Calculated properties

reaction RhCl3* + H* → RhCl2* + HCl* on Rh(111) precovered with 11.9 H per nm², surface cell area 1.01 nm²
functional: rev-vdW-DF2
remark: this method missed its lab check on clean surfaces' barriers; the barrier may be too high, as the path starts above the reactants' lowest state; the barrier may be too low, as DFT didn't follow the whole path; DFT didn't follow the whole path
activation barrier from the separately adsorbed reactants: 1.62 eV

the reaction IrF6* + B* → IrF5* + BF* on Ir(111) precovered with 21.3 B per nm², 1.03 nm² cell
functional: RPBE//rev-vdW-DF2
remark: the surface itself rearranges; an adsorbed state may be short-lived; the search may have missed a lower arrangement of the layer; the barrier may be too low, as DFT didn't follow the whole path; only an estimate, as no saddle converged
activation barrier from the separately adsorbed reactants: 1.70 eV

the reaction Mo(CH2CHCH2)Cp(CO)2* + O* → Mo(cyclo[CCHCHCHCH])(CH2CHCH2)(CO)2* + OH* on Mo(111)
functional: r2SCAN+rVV10//rev-vdW-DF2
remark: the same calculation in rev-vdW-DF2 missed its lab check
activation barrier from the separately adsorbed reactants: 0.76 eV

reaction Ru(acac)2(CO)2* + O* → Ru(acac)(CO)2* + CH3C(O)2CHC(CH3)O* on Ru(0001) precovered with 5.0 O per nm², 1.59 nm² cell, acac: acetylacetonate
functional: optB88-vdW//rev-vdW-DF2
remark: the same calculation in rev-vdW-DF2 missed its lab check on clean surfaces' barriers; a lower path, on which other bonds change too, may exist; only an estimate, as no saddle converged
activation barrier from the separately adsorbed reactants: 1.18 eV